Calculated properties

Bi$_2$Ge$_3$O$_9$ in P6$_3$/m, Ag incorporated on the Bi sublattice (Ag$_{Bi}$), site fraction 1/4 by DFT-HSE06 -> cell parameter a 6.992 angstrom, unit cell dimension c 10.14 angstrom, mean distance between the dopant and its 3 nearest neighbours 2.071 angstrom, atomic volume change ΔΩ/Ω$_0$ -0.482 %
Pb$_7$S$_6$Te in R$\bar{3}$m, Bi incorporated on the Pb sublattice (Bi$_{Pb}$) (site 1 of 4), 14.3% Bi doping by DFT-PBEsol -> theoretical width of the largest electronic gap close to E$_F$ 0.217 eV, theoretical energy gap between occupied and unoccupied states 0.000 eV
InBi3Te4 in I4/mmm, (100) surface, 6.4 Å film by DFT-PBEsol -> γ$_{surf}$ 0.3 J/m^2
Y3Au2Ag3 in P-62m, (10-10) surface, 19.1 Å film by rev-vdW-DF2 -> workfunction 3.7 eV
YAlC in Cmcm by PET-OMAD-S (machine-learned potential) -> heat of formation -0.4 eV/atom
YWN$_2$ (001) surface in Pnma, t$_{film}$ = 10.4 Å by HISS (remark: doubtful) -> workfunction 4.1 eV
Ti7Mn2 in C2/m by DFT-PBEsol -> min. optical phonon freq. at Γ (imag. as negative) 83.24 cm^-1
YScIn$_2$N$_4$ in C2/m, neutral Sc antisite on the In site (Sc$_{In}$) (site 2 of 2), 32-atom supercell, elemental reference states by DFT-PBEsol -> energy of formation -4.1 eV
Zr2PdSb3 in P-4m2 by PET-OMat-S (machine-learned potential) -> cell volume per atom 23 A^3/atom
Sc$_2$Cu$_2$In (100) surface in P4/mbm, t$_{film}$ = 14.3 Å by PET-OMAD-S (machine-learned potential) -> γ$_{surf}$ 1.5 J/m^2
TiNbN$_2$ in P2/m by DFT-r2SCAN -> density of states N(E) averaged over approximately E$_F$ ± 0.4 eV 0.425 states/eV per atom
zircon-type ScAsO$_4$, neutral H interstitial defect (H$_{i}$), supercell size: 36 atoms by DFT-PBEsol -> total spin moment m$_s$ of the cell 1 Bohr magnetons, maximum local spin moment 0.228 Bohr magnetons
stannite Cu$_2$CdSnS$_4$ in I$\bar{4}$2m, vanadium incorporated on the Sn sublattice, site fraction 1/4 by DFT-r2SCAN -> cell parameter a 5.562 angstrom, unit cell dimension c 10.77 angstrom, mean distance between the dopant and its 4 nearest neighbours 2.260 angstrom, atomic volume change ΔΩ/Ω$_0$ -1.848 %
ordered Zr$_{0.5}$Ti$_{0.5}$As in R3m by PET-OMat-S (machine-learned potential) -> c$_{44}$ 86.26 GPa, isotropic Poisson ratio (VRH) 0.267, polycrystalline longitudinal sound velocity 5.680 km s⁻¹, v$_t$ (polycrystal) 3.202 km s⁻¹, Debye characteristic temperature from elastic data 396.6 K
SnTeS$_4$ in Pmn2$_1$ by HSE06+D3(BJ) -> theoretical E$_{gap}$ 1.2 eV
Y$_2$GeCl$_2$ in P$\bar{3}$m1, sheet, 1 monolayer by r²SCAN+D3(BJ) -> energy of cleavage 0.2 J/m^2